Relaxed structures from a DFT study of the reaction Si-O-H* + AlMe3 → Si-O-AlMe2* + CH4 (next cycle's ligand exchange; following O-H* + SiCl4 → O-SiCl3* + HCl and then O-SiCl3* + H2O → O-SiCl2(OH)* + HCl and then O-SiCl2(OH)* + H2O → O-SiCl(OH)2* + HCl and then O-SiCl(OH)2* + H2O → O-Si(OH)3* + HCl; the grafted Si is bonded to one O of the surface) on α-cristobalite SiO2(101) with 4.9 single silanols per nm²

They can include metastable forms, forms that only their symmetry keeps from distorting, and reference structures, such as a clean host or a free molecule. Many lattices were held, and may come from another functional. Learned potentials proposed many of the starting structures, and made any amorphous part.

A slab (1 Al, 3 C, 27 H, 67 O and 33 Si atoms), relaxed in r2SCAN+rVV10 with the first 40 atoms held:
131
Lattice="12.8567 0 0 -2.0524 12.6918 0 0 0 27.5" pbc="T T F"
H 7.08 2.814 6
H 3.353 5.987 6
H -0.375 9.16 6
H 8.755 12.333 6
H 1.73 0.184 6.474
H 10.859 3.357 6.474
H 7.132 6.53 6.474
H 3.405 9.703 6.474
O 5.86 1.102 7.332
O 2.133 4.275 7.332
O 11.262 7.448 7.332
O 7.535 10.621 7.332
Si 6.589 2.542 7.355
Si 2.862 5.715 7.355
Si -0.866 8.888 7.355
Si 8.264 12.061 7.355
Si 2.254 0.294 7.843
O 9.266 0.518 7.774
Si 11.383 3.467 7.843
O 5.539 3.691 7.774
Si 7.656 6.64 7.843
O 1.812 6.864 7.774
Si 3.929 9.813 7.843
O 10.942 10.037 7.774
O 0 2.816 7.898
O 9.129 5.989 7.898
O 5.402 9.162 7.898
O 1.675 12.335 7.898
Si 5.232 0.017 8.345
O 2.383 1.84 8.29
Si 1.505 3.19 8.345
O 11.512 5.013 8.29
Si 10.634 6.363 8.345
O 7.785 8.186 8.29
Si 6.907 9.536 8.345
O 4.058 11.358 8.29
O 7.806 2.577 8.414
O 4.078 5.75 8.414
O 0.351 8.923 8.414
O 9.48 12.096 8.414
Si 5.382 4.895 8.847
Si 10.774 11.238 8.84
Si 9.105 1.717 8.851
O 10.409 2.672 8.867
O 6.681 5.853 8.864
Si 1.651 8.064 8.854
O 2.951 9.024 8.866
O -0.773 12.188 8.87
O 5.235 0.64 9.839
O 1.548 3.791 9.845
O 10.664 7.007 9.826
O 6.939 10.191 9.82
O 8.901 1.12 10.336
O 5.221 4.315 10.343
O 1.48 7.472 10.35
O 10.509 10.639 10.311
O 5.504 8.51 11.212
Si 4.646 0.426 11.326
O 0.142 2.151 11.347
Si 0.934 3.559 11.317
O 9.321 5.297 11.271
Si 10.05 6.739 11.293
Si 6.303 9.915 11.272
O 1.802 11.707 11.368
O -0.08 4.774 11.643
O 3.653 1.637 11.717
O 9.011 7.915 11.67
O 5.285 11.105 11.664
Si 9.473 1.296 11.843
Si 5.775 4.543 11.848
O -0.288 10.124 11.849
Si 11.105 10.803 11.799
Si 1.999 7.675 11.873
O 10.938 0.635 11.976
O 7.232 3.888 12.057
O 3.473 7.054 12.088
O 9.619 2.857 12.224
O 5.904 6.112 12.209
O 2.111 9.242 12.25
O -1.572 12.355 12.208
Si 5.016 7.451 12.342
Si 1.189 10.566 12.335
O 5.858 0.461 12.398
Si 12.462 1.015 12.372
O 2.104 3.605 12.437
Si 8.777 4.229 12.37
O 11.237 6.78 12.394
O 7.472 9.903 12.389
O 8.453 0.531 12.841
Si 3.464 2.818 12.817
O 4.729 3.816 12.833
Si -0.31 5.912 12.771
Si 8.806 9.08 12.781
O 10.101 10.051 12.819
Si 5.102 12.266 12.776
O 0.966 6.906 12.856
O 5.211 8.13 13.813
O -0.251 1.578 13.886
O 8.937 4.834 13.866
O 1.14 11.064 13.851
H 9.838 4.897 14.21
O -0.654 5.221 14.208
H 6.077 8.008 14.225
O 4.786 11.616 14.242
O 3.272 2.244 14.323
O 8.497 8.477 14.255
H -0.209 4.393 14.419
H 5.012 10.686 14.366
H 0.172 0.972 14.516
H -1.349 8.547 14.507
H 3.987 1.702 14.713
H 9.25 8.146 14.76
H 2.14 1.063 14.986
H 2.776 8.101 15.192
H 3.215 12.315 15.183
O 1.838 0.193 15.318
Si 1.019 11.817 15.297
O 4.432 0.025 15.478
C -1.239 8.427 15.592
H 11.415 7.378 15.833
H 1.92 6.786 15.987
C 2.151 7.853 16.059
Al 0.565 8.967 16.101
H 10.871 9.068 16.075
O 0.798 10.658 16.37
H 2.782 8.004 16.942
H 0.347 7.706 18.292
H 0.112 9.499 18.478
H -1.212 8.365 18.848
C -0.133 8.505 18.864
H 0.242 8.448 19.886

A slab (1 Al, 3 C, 27 H, 67 O and 33 Si atoms), relaxed in r2SCAN+rVV10 with the first 40 atoms held:
131
Lattice="12.8567 0 0 -2.0524 12.6918 0 0 0 27.5" pbc="T T F"
H 7.08 2.814 6
H 3.353 5.987 6
H -0.375 9.16 6
H 8.755 12.333 6
H 1.73 0.184 6.474
H 10.859 3.357 6.474
H 7.132 6.53 6.474
H 3.405 9.703 6.474
O 5.86 1.102 7.332
O 2.133 4.275 7.332
O 11.262 7.448 7.332
O 7.535 10.621 7.332
Si 6.589 2.542 7.355
Si 2.862 5.715 7.355
Si -0.866 8.888 7.355
Si 8.264 12.061 7.355
Si 2.254 0.294 7.843
O 9.266 0.518 7.774
Si 11.383 3.467 7.843
O 5.539 3.691 7.774
Si 7.656 6.64 7.843
O 1.812 6.864 7.774
Si 3.929 9.813 7.843
O 10.942 10.037 7.774
O 0 2.816 7.898
O 9.129 5.989 7.898
O 5.402 9.162 7.898
O 1.675 12.335 7.898
Si 5.232 0.017 8.345
O 2.383 1.84 8.29
Si 1.505 3.19 8.345
O 11.512 5.013 8.29
Si 10.634 6.363 8.345
O 7.785 8.186 8.29
Si 6.907 9.536 8.345
O 4.058 11.358 8.29
O 7.806 2.577 8.414
O 4.078 5.75 8.414
O 0.351 8.923 8.414
O 9.48 12.096 8.414
Si 9.102 1.718 8.848
Si 5.383 4.896 8.848
O 10.41 2.668 8.868
O 6.682 5.853 8.864
Si 1.651 8.064 8.856
O 2.952 9.023 8.866
Si 10.774 11.237 8.85
O -0.772 12.186 8.869
O 5.239 0.617 9.847
O 1.543 3.806 9.841
O 10.679 7.014 9.818
O 6.939 10.196 9.817
O 8.863 1.136 10.334
O 5.228 4.322 10.349
O 10.517 10.662 10.336
O 1.474 7.478 10.353
O 9.321 5.266 11.209
O 5.506 8.501 11.194
Si 4.638 0.399 11.326
O 0.184 2.087 11.27
Si 0.919 3.528 11.304
Si 10.048 6.712 11.267
Si 6.298 9.91 11.263
O 1.789 11.684 11.388
O 8.984 7.871 11.633
O 3.647 1.623 11.682
O -0.122 4.707 11.667
O 5.271 11.094 11.655
Si 9.443 1.298 11.836
O 10.905 0.628 11.924
Si 5.765 4.552 11.86
Si 1.975 7.658 11.885
O -0.319 10.151 11.928
Si 11.061 10.797 11.852
O 7.227 3.916 12.092
O 3.463 7.067 12.093
O 5.878 6.117 12.238
Si 12.417 1.036 12.336
O 9.593 2.85 12.251
Si 5.002 7.469 12.344
O 2.065 9.221 12.289
O -1.653 12.342 12.311
O 5.841 0.439 12.411
O 2.089 3.573 12.427
Si 8.784 4.244 12.355
O 11.22 6.747 12.38
O 7.469 9.903 12.376
Si 1.173 10.559 12.378
O 8.435 0.525 12.84
Si 3.455 2.796 12.784
O 4.718 3.796 12.827
Si -0.337 5.869 12.78
O 0.958 6.837 12.838
Si 8.766 9.016 12.759
O 10.061 9.983 12.831
Si 5.095 12.248 12.773
O 12.523 1.789 13.764
O 9.008 4.929 13.815
O 5.207 8.18 13.798
O 1.183 11.108 13.886
H 9.912 4.892 14.163
O -0.731 5.229 14.221
H 6.104 8.125 14.164
O 8.386 8.328 14.184
O 4.804 11.584 14.239
O 3.279 2.175 14.282
H 4.972 10.638 14.335
H 8.777 7.468 14.381
H 12.242 1.298 14.555
H -0.215 4.499 14.584
H 4.058 1.749 14.685
H 2.228 1.06 14.963
H 10.004 11.804 14.964
H 3.372 12.318 15.159
Si 1.194 11.805 15.33
O 4.588 0.022 15.476
O 2.011 0.224 15.459
H 10.969 0.321 15.659
H 1.05 2.938 15.823
C 9.784 12.372 15.877
O 0.963 10.659 16.431
H 9.401 11.631 16.591
Al 0.564 0.545 16.734
C 0.574 2.529 16.724
H -0.442 2.943 16.766
H 0.64 10.926 17.299
H 1.116 2.953 17.577
H -1.013 11.238 18.377
C -0.864 12.327 18.375
H 0.181 12.536 18.644
H -1.45 12.689 19.23

A slab (1 Al, 3 C, 27 H, 67 O and 33 Si atoms), relaxed in r2SCAN+rVV10 with the first 40 atoms held:
131
Lattice="12.8567 0 0 -2.0524 12.6918 0 0 0 27.5" pbc="T T F"
H 7.08 2.814 6
H 3.353 5.987 6
H -0.375 9.16 6
H 8.755 12.333 6
H 1.73 0.184 6.474
H 10.859 3.357 6.474
H 7.132 6.53 6.474
H 3.405 9.703 6.474
O 5.86 1.102 7.332
O 2.133 4.275 7.332
O 11.262 7.448 7.332
O 7.535 10.621 7.332
Si 6.589 2.542 7.355
Si 2.862 5.715 7.355
Si -0.866 8.888 7.355
Si 8.264 12.061 7.355
Si 2.254 0.294 7.843
O 9.266 0.518 7.774
Si 11.383 3.467 7.843
O 5.539 3.691 7.774
Si 7.656 6.64 7.843
O 1.812 6.864 7.774
Si 3.929 9.813 7.843
O 10.942 10.037 7.774
O 0 2.816 7.898
O 9.129 5.989 7.898
O 5.402 9.162 7.898
O 1.675 12.335 7.898
Si 5.232 0.017 8.345
O 2.383 1.84 8.29
Si 1.505 3.19 8.345
O 11.512 5.013 8.29
Si 10.634 6.363 8.345
O 7.785 8.186 8.29
Si 6.907 9.536 8.345
O 4.058 11.358 8.29
O 7.806 2.577 8.414
O 4.078 5.75 8.414
O 0.351 8.923 8.414
O 9.48 12.096 8.414
Si 9.103 1.717 8.849
Si 5.38 4.894 8.849
Si 10.777 11.242 8.842
O 10.409 2.669 8.867
O 6.681 5.85 8.865
Si 1.651 8.063 8.854
O 2.952 9.022 8.867
O -0.77 12.189 8.868
O 5.253 0.636 9.839
O 1.563 3.811 9.835
O 10.631 7.002 9.832
O 6.942 10.184 9.821
O 8.888 1.112 10.331
O 5.2 4.312 10.344
O 1.467 7.467 10.345
O 10.537 10.67 10.328
O 0.19 2.08 11.23
O 5.57 8.443 11.208
Si 4.672 0.371 11.318
Si 0.937 3.516 11.29
O 9.344 5.248 11.286
Si 10.056 6.7 11.313
Si 6.335 9.868 11.277
O 1.87 11.63 11.331
O 3.641 1.547 11.716
O -0.103 4.691 11.653
O 5.283 11.029 11.683
Si 9.469 1.269 11.833
O 8.993 7.836 11.753
Si -1.735 10.816 11.824
O 10.939 0.608 11.94
Si 5.762 4.489 11.853
Si 2.001 7.622 11.868
O -0.264 10.157 11.881
O 7.225 3.835 12.018
O 3.49 7.023 12.03
O 9.607 2.817 12.25
Si 12.453 1.035 12.315
O 5.888 6.046 12.266
Si 5.025 7.408 12.335
O 2.105 9.181 12.283
Si 1.234 10.532 12.333
O -1.589 12.359 12.292
O 5.879 0.41 12.398
O 2.103 3.534 12.416
Si 8.761 4.192 12.374
O 11.274 6.748 12.373
O 7.516 9.887 12.375
O 8.473 0.471 12.831
Si 3.449 2.738 12.801
O 4.729 3.717 12.828
Si -0.305 5.845 12.775
O 1 6.803 12.836
Si 8.836 9.051 12.812
O 10.129 10.016 12.806
Si 5.122 12.21 12.773
O -0.264 1.821 13.728
O 5.185 8.119 13.797
O 1.255 11.115 13.829
O 8.844 4.795 13.872
H 9.714 5.002 14.234
O -0.667 5.175 14.209
O 3.235 2.134 14.305
H 6.013 7.944 14.261
O 8.601 8.471 14.309
H 4.968 10.621 14.347
O 4.83 11.573 14.254
H -0.307 4.3 14.396
H 12.357 1.423 14.576
H 4.014 1.719 14.721
H 2.16 0.95 15.039
H 8.964 9.015 15.019
H 9.583 11.652 14.952
H 3.41 12.331 15.166
Si 1.26 11.737 15.302
O 4.613 0.003 15.488
O 2.018 0.082 15.496
H 10.671 10.412 15.585
C 10.102 11.312 15.857
H 0.586 2.543 16.236
O 1.082 10.532 16.349
H 11.748 2.06 16.374
H 9.329 11.01 16.577
C -0.096 1.847 16.743
Al -1.559 12.638 16.717
H 0.793 10.747 17.244
H -0.109 2.166 17.793
C -0.734 12.02 18.408
H -0.7 10.929 18.538
H 0.276 12.414 18.592
H -1.334 12.382 19.252

A slab (1 Al, 3 C, 27 H, 67 O and 33 Si atoms), relaxed in r2SCAN+rVV10 with the first 40 atoms held:
131
Lattice="12.8567 0 0 -2.0524 12.6918 0 0 0 27.5" pbc="T T F"
H 7.08 2.814 6
H 3.353 5.987 6
H -0.375 9.16 6
H 8.755 12.333 6
H 1.73 0.184 6.474
H 10.859 3.357 6.474
H 7.132 6.53 6.474
H 3.405 9.703 6.474
O 5.86 1.102 7.332
O 2.133 4.275 7.332
O 11.262 7.448 7.332
O 7.535 10.621 7.332
Si 6.589 2.542 7.355
Si 2.862 5.715 7.355
Si -0.866 8.888 7.355
Si 8.264 12.061 7.355
Si 2.254 0.294 7.843
O 9.266 0.518 7.774
Si 11.383 3.467 7.843
O 5.539 3.691 7.774
Si 7.656 6.64 7.843
O 1.812 6.864 7.774
Si 3.929 9.813 7.843
O 10.942 10.037 7.774
O 0 2.816 7.898
O 9.129 5.989 7.898
O 5.402 9.162 7.898
O 1.675 12.335 7.898
Si 5.232 0.017 8.345
O 2.383 1.84 8.29
Si 1.505 3.19 8.345
O 11.512 5.013 8.29
Si 10.634 6.363 8.345
O 7.785 8.186 8.29
Si 6.907 9.536 8.345
O 4.058 11.358 8.29
O 7.806 2.577 8.414
O 4.078 5.75 8.414
O 0.351 8.923 8.414
O 9.48 12.096 8.414
Si 5.383 4.896 8.846
Si 10.775 11.24 8.838
Si 9.104 1.716 8.851
O 10.409 2.671 8.866
O 6.681 5.853 8.863
Si 1.652 8.063 8.855
O 2.95 9.027 8.866
O -0.772 12.189 8.869
O 5.218 0.619 9.849
O 1.548 3.804 9.84
O 10.658 7.012 9.823
O 6.945 10.193 9.819
O 8.9 1.115 10.336
O 5.224 4.314 10.342
O 1.488 7.465 10.347
O 10.519 10.647 10.312
O 5.495 8.518 11.196
Si 4.652 0.434 11.347
O 0.151 2.155 11.326
Si 0.925 3.573 11.308
O 9.321 5.307 11.278
Si 10.048 6.751 11.293
Si 6.306 9.915 11.27
O 1.799 11.725 11.462
O -0.099 4.772 11.644
O 3.664 1.655 11.726
O 9.012 7.931 11.669
O 5.289 11.112 11.656
Si 9.481 1.298 11.838
Si 5.789 4.556 11.842
Si 11.104 10.817 11.803
Si 2.008 7.658 11.872
O -0.293 10.13 11.865
O 10.948 0.638 11.964
O 7.237 3.886 12.053
O 3.487 7.048 12.081
O 9.624 2.859 12.212
O 5.924 6.124 12.195
O 2.116 9.231 12.235
O -1.558 12.37 12.212
Si 5.026 7.459 12.335
O 5.881 0.484 12.399
Si 12.469 1.028 12.355
O 2.1 3.62 12.426
Si 8.783 4.232 12.372
O 11.242 6.797 12.382
O 7.463 9.895 12.396
Si 1.185 10.535 12.365
O 8.473 0.526 12.845
Si 3.467 2.853 12.801
O 4.734 3.842 12.832
Si -0.319 5.918 12.772
O 0.978 6.88 12.841
Si 8.809 9.088 12.791
O 10.083 10.088 12.814
Si 5.117 12.27 12.769
O 5.234 8.147 13.797
O -0.241 1.62 13.861
O 8.928 4.82 13.872
O 1.124 10.967 13.917
H 9.824 4.945 14.213
O -0.686 5.238 14.204
H 6.09 8.003 14.224
O 4.78 11.612 14.231
O 3.277 2.287 14.321
O 8.543 8.486 14.269
H -1.146 8.678 14.447
H 5.007 10.681 14.357
H 0.12 1.008 14.518
H -0.203 4.447 14.465
H 4.052 1.869 14.731
H 9.331 8.315 14.807
H 2.415 8.572 14.909
H 2.193 1.123 14.96
H 3.284 12.266 15.129
Si 1.065 11.869 15.235
O 1.905 0.247 15.306
C -1.258 8.559 15.53
O 2.457 12.672 15.456
H 2.019 6.999 15.562
H 11.208 7.547 15.711
C 2.098 8.06 15.826
H 10.848 9.283 15.876
O 0.761 10.766 16.447
H 2.929 8.147 16.537
Al 0.423 8.781 16.558
H 0.602 11.127 17.328
C 0.173 8.785 18.516
H -0.685 9.386 18.845
H -0.019 7.773 18.891
H 1.052 9.142 19.069

A slab (1 Al, 3 C, 27 H, 67 O and 33 Si atoms), relaxed in r2SCAN+rVV10 with the first 40 atoms held:
131
Lattice="12.8567 0 0 -2.0524 12.6918 0 0 0 27.5" pbc="T T F"
H 7.08 2.814 6
H 3.353 5.987 6
H -0.375 9.16 6
H 8.755 12.333 6
H 1.73 0.184 6.474
H 10.859 3.357 6.474
H 7.132 6.53 6.474
H 3.405 9.703 6.474
O 5.86 1.102 7.332
O 2.133 4.275 7.332
O 11.262 7.448 7.332
O 7.535 10.621 7.332
Si 6.589 2.542 7.355
Si 2.862 5.715 7.355
Si -0.866 8.888 7.355
Si 8.264 12.061 7.355
Si 2.254 0.294 7.843
O 9.266 0.518 7.774
Si 11.383 3.467 7.843
O 5.539 3.691 7.774
Si 7.656 6.64 7.843
O 1.812 6.864 7.774
Si 3.929 9.813 7.843
O 10.942 10.037 7.774
O 0 2.816 7.898
O 9.129 5.989 7.898
O 5.402 9.162 7.898
O 1.675 12.335 7.898
Si 5.232 0.017 8.345
O 2.383 1.84 8.29
Si 1.505 3.19 8.345
O 11.512 5.013 8.29
Si 10.634 6.363 8.345
O 7.785 8.186 8.29
Si 6.907 9.536 8.345
O 4.058 11.358 8.29
O 7.806 2.577 8.414
O 4.078 5.75 8.414
O 0.351 8.923 8.414
O 9.48 12.096 8.414
Si 9.102 1.718 8.848
Si 5.383 4.896 8.848
Si 10.774 11.238 8.849
O 10.41 2.668 8.868
O 6.682 5.854 8.865
Si 1.652 8.065 8.856
O 2.953 9.024 8.867
O -0.772 12.186 8.87
O 5.241 0.621 9.845
O 1.542 3.805 9.842
O 10.678 7.014 9.818
O 6.937 10.195 9.817
O 8.867 1.132 10.333
O 5.227 4.318 10.347
O 10.517 10.659 10.334
O 1.476 7.479 10.353
O 9.316 5.272 11.216
O 5.509 8.499 11.2
Si 4.639 0.399 11.323
O 0.178 2.094 11.279
Si 0.919 3.532 11.306
Si 10.046 6.717 11.268
Si 6.298 9.91 11.265
O 1.792 11.682 11.374
O 8.987 7.878 11.636
O 3.643 1.618 11.683
O -0.117 4.716 11.668
O 5.272 11.094 11.658
Si 9.446 1.298 11.835
Si 11.066 10.798 11.848
O 10.907 0.625 11.931
Si 5.764 4.545 11.859
Si 1.979 7.661 11.884
O -0.316 10.149 11.922
O 7.227 3.911 12.092
O 3.465 7.067 12.096
O 9.598 2.852 12.243
O 5.878 6.11 12.236
Si 12.419 1.034 12.341
Si 5.006 7.464 12.348
O 2.07 9.224 12.287
O -1.645 12.344 12.302
O 5.839 0.438 12.41
O 2.091 3.575 12.427
Si 8.784 4.242 12.356
O 11.22 6.754 12.378
O 7.471 9.909 12.377
Si 1.177 10.562 12.368
O 8.435 0.529 12.838
Si 3.453 2.792 12.786
O 4.718 3.789 12.827
Si -0.336 5.878 12.779
O 0.959 6.846 12.839
Si 8.769 9.025 12.761
O 10.066 9.99 12.831
Si 5.095 12.251 12.773
O 12.532 1.772 13.777
O 9.005 4.915 13.822
O 5.214 8.166 13.805
O 1.186 11.123 13.872
H 9.911 4.883 14.166
O -0.734 5.241 14.221
H 6.111 8.112 14.167
O 8.387 8.346 14.19
O 4.806 11.595 14.243
O 3.272 2.172 14.285
H 8.814 7.514 14.42
H 4.997 10.655 14.355
H 12.257 1.273 14.564
H -0.21 4.519 14.587
H 4.051 1.746 14.689
H 2.222 1.053 14.978
H 10.007 11.746 15.064
H 3.377 12.324 15.157
Si 1.202 11.8 15.325
O 4.592 0.022 15.477
O 2.015 0.213 15.473
H 11.005 0.351 15.641
H 0.798 2.923 15.847
C 9.785 12.385 15.929
O 0.98 10.639 16.41
H 9.347 11.713 16.679
Al 0.592 0.512 16.781
C 0.654 2.487 16.845
H -0.269 2.918 17.252
H 0.653 10.892 17.282
H 1.476 2.864 17.466
H -0.988 11.16 18.377
C -0.83 12.247 18.391
H 0.22 12.443 18.649
H -1.4 12.601 19.259

A slab (1 Al, 2 C, 23 H, 67 O and 33 Si atoms), relaxed in r2SCAN+rVV10 with the first 40 atoms held:
126
Lattice="12.8567 0 0 -2.0524 12.6918 0 0 0 27.5" pbc="T T F"
H 7.08 2.814 6
H 3.353 5.987 6
H -0.375 9.16 6
H 8.755 12.333 6
H 1.73 0.184 6.474
H 10.859 3.357 6.474
H 7.132 6.53 6.474
H 3.405 9.703 6.474
O 5.86 1.102 7.332
O 2.133 4.275 7.332
O 11.262 7.448 7.332
O 7.535 10.621 7.332
Si 6.589 2.542 7.355
Si 2.862 5.715 7.355
Si -0.866 8.888 7.355
Si 8.264 12.061 7.355
Si 2.254 0.294 7.843
O 9.266 0.518 7.774
Si 11.383 3.467 7.843
O 5.539 3.691 7.774
Si 7.656 6.64 7.843
O 1.812 6.864 7.774
Si 3.929 9.813 7.843
O 10.942 10.037 7.774
O 0 2.816 7.898
O 9.129 5.989 7.898
O 5.402 9.162 7.898
O 1.675 12.335 7.898
Si 5.232 0.017 8.345
O 2.383 1.84 8.29
Si 1.505 3.19 8.345
O 11.512 5.013 8.29
Si 10.634 6.363 8.345
O 7.785 8.186 8.29
Si 6.907 9.536 8.345
O 4.058 11.358 8.29
O 7.806 2.577 8.414
O 4.078 5.75 8.414
O 0.351 8.923 8.414
O 9.48 12.096 8.414
Si 9.106 1.72 8.849
Si 5.383 4.897 8.849
Si 10.773 11.235 8.848
O 10.411 2.671 8.867
O 6.683 5.853 8.863
Si 1.65 8.064 8.856
O 2.952 9.024 8.866
O -0.774 12.186 8.87
O 5.207 0.619 9.847
O 1.545 3.79 9.846
O 10.688 7.017 9.816
O 6.944 10.206 9.813
O 8.892 1.15 10.346
O 10.503 10.63 10.318
O 5.232 4.336 10.354
O 1.478 7.473 10.35
O 9.359 5.25 11.207
O 5.524 8.488 11.17
Si 4.63 0.418 11.342
Si 0.949 3.545 11.326
Si 10.064 6.707 11.264
Si 6.317 9.893 11.258
O 0.207 2.11 11.361
O 1.791 11.706 11.45
O 8.983 7.85 11.626
O 3.664 1.643 11.743
O -0.097 4.732 11.659
O 5.271 11.059 11.671
Si 9.491 1.307 11.844
Si 11.085 10.755 11.82
O 10.956 0.657 11.942
Si 5.781 4.567 11.863
Si 1.99 7.668 11.878
O -0.299 10.101 11.856
O 7.246 3.927 12.071
O 3.476 7.062 12.077
O 5.903 6.131 12.25
O -1.604 12.303 12.25
O 9.603 2.852 12.294
Si 5.01 7.473 12.332
O 2.1 9.23 12.267
O 5.89 0.465 12.367
Si 12.478 0.994 12.383
O 2.127 3.629 12.435
Si 8.797 4.251 12.36
O 11.234 6.764 12.377
O 7.487 9.892 12.37
Si 1.162 10.541 12.393
Si 5.125 12.271 12.715
O 8.494 0.483 12.826
Si 3.476 2.832 12.837
O 4.747 3.824 12.842
Si -0.318 5.891 12.771
O 0.972 6.862 12.843
Si 8.784 8.999 12.752
O 10.082 9.963 12.817
O 9.001 4.97 13.808
O 5.199 8.226 13.771
O 12.586 1.554 13.898
O 1.087 11.002 13.915
H 9.891 4.906 14.187
O -0.705 5.228 14.207
H 6.081 8.151 14.165
O 8.409 8.312 14.179
O 4.816 11.589 14.214
O 3.283 2.276 14.344
H 8.745 7.421 14.337
H 4.858 10.62 14.267
H 0.188 0.96 14.518
H -0.2 4.464 14.505
H 6.759 2.142 14.607
H 3.961 1.661 14.711
H 2.118 1.111 14.997
O 1.816 0.222 15.275
Si 1.04 11.882 15.279
O 4.445 0.063 15.368
C 7.036 1.624 15.535
H 8.13 1.56 15.546
Al 4.104 12.584 15.763
H 6.755 2.302 16.351
O 0.845 10.775 16.449
H 3.948 10.349 17.027
C 4.463 11.304 17.189
H 0.621 11.096 17.325
H 5.53 11.084 17.308
H 4.114 11.676 18.158

A slab (1 Al, 2 C, 23 H, 67 O and 33 Si atoms), relaxed in r2SCAN+rVV10 with the first 40 atoms held:
126
Lattice="12.8567 0 0 -2.0524 12.6918 0 0 0 27.5" pbc="T T F"
H 7.08 2.814 6
H 3.353 5.987 6
H -0.375 9.16 6
H 8.755 12.333 6
H 1.73 0.184 6.474
H 10.859 3.357 6.474
H 7.132 6.53 6.474
H 3.405 9.703 6.474
O 5.86 1.102 7.332
O 2.133 4.275 7.332
O 11.262 7.448 7.332
O 7.535 10.621 7.332
Si 6.589 2.542 7.355
Si 2.862 5.715 7.355
Si -0.866 8.888 7.355
Si 8.264 12.061 7.355
Si 2.254 0.294 7.843
O 9.266 0.518 7.774
Si 11.383 3.467 7.843
O 5.539 3.691 7.774
Si 7.656 6.64 7.843
O 1.812 6.864 7.774
Si 3.929 9.813 7.843
O 10.942 10.037 7.774
O 0 2.816 7.898
O 9.129 5.989 7.898
O 5.402 9.162 7.898
O 1.675 12.335 7.898
Si 5.232 0.017 8.345
O 2.383 1.84 8.29
Si 1.505 3.19 8.345
O 11.512 5.013 8.29
Si 10.634 6.363 8.345
O 7.785 8.186 8.29
Si 6.907 9.536 8.345
O 4.058 11.358 8.29
O 7.806 2.577 8.414
O 4.078 5.75 8.414
O 0.351 8.923 8.414
O 9.48 12.096 8.414
Si 9.105 1.72 8.849
Si 5.383 4.897 8.849
Si 10.773 11.235 8.848
O 10.411 2.671 8.868
O 6.683 5.854 8.863
Si 1.65 8.064 8.855
O 2.952 9.024 8.866
O -0.774 12.186 8.87
O 1.544 3.792 9.845
O 10.686 7.019 9.816
O 6.951 10.209 9.81
O 5.2 0.608 9.853
O 8.887 1.147 10.344
O 1.479 7.473 10.35
O 10.509 10.631 10.319
O 5.233 4.339 10.355
O 9.357 5.261 11.213
O 5.521 8.5 11.166
Si 0.95 3.553 11.327
Si 10.063 6.716 11.267
Si 6.318 9.902 11.252
Si 4.633 0.428 11.354
O 0.208 2.119 11.368
O 1.79 11.722 11.499
O 8.986 7.862 11.631
O 3.675 1.662 11.745
O -0.095 4.742 11.657
O 5.275 11.075 11.652
Si 9.493 1.309 11.839
Si 11.088 10.763 11.823
O 10.958 0.658 11.925
Si 5.784 4.574 11.863
Si 1.994 7.671 11.875
O -0.297 10.107 11.867
O 7.247 3.931 12.072
O 3.479 7.065 12.075
O 5.91 6.142 12.242
O -1.601 12.312 12.246
O 9.607 2.855 12.279
Si 5.014 7.48 12.326
O 2.106 9.233 12.264
O 5.903 0.484 12.369
Si 12.474 0.999 12.383
O 2.13 3.643 12.433
Si 8.799 4.252 12.361
O 11.237 6.772 12.378
O 7.484 9.903 12.368
Si 1.162 10.538 12.418
Si 5.132 12.278 12.706
O 8.501 0.49 12.83
Si 3.479 2.848 12.841
O 4.748 3.842 12.847
Si -0.316 5.9 12.77
O 0.976 6.871 12.845
Si 8.782 9.013 12.754
O 10.081 9.975 12.82
O 9.004 4.955 13.815
O 5.201 8.235 13.767
O 12.558 1.553 13.9
O 1.083 10.943 13.959
H 9.895 4.892 14.191
O -0.701 5.24 14.209
H 6.085 8.163 14.158
O 8.395 8.337 14.182
H 4.869 10.596 14.22
O 4.822 11.567 14.192
O 3.283 2.292 14.346
H 8.77 7.47 14.379
H 0.164 0.962 14.521
H -0.189 4.485 14.517
H 3.954 1.662 14.707
H 6.959 2.012 14.771
H 2.107 1.113 14.942
O 1.798 0.222 15.202
O 4.443 0.07 15.308
Si 1.025 11.9 15.282
C 7.107 1.474 15.717
H 8.188 1.355 15.847
Al 4.07 12.481 15.769
H 6.763 2.155 16.505
O 0.772 10.97 16.584
H 3.895 10.064 16.675
H 1.412 10.282 16.78
C 4.252 11.028 17.068
H 5.288 10.861 17.382
H 3.677 11.222 17.981
